crystal, case, functional, remark, base-10 logarithm of the equilibrium constant at 25 °C
the aqueous equilibrium [VO(C6H5O2)(OH)(H2O)2]⁺ + C6H6O2 ⇌ [VO(C6H5O2)2(H2O)2]⁺ + H2O, "ligand, in any protonation state: catecholate", r²SCAN-D4/SMD//B3LYP-D4 with 12 explicit outer waters, "not checked against measurements, and ωB97M-V/SMD's mean absolute error on binding constants is 2.5 log units", -0.1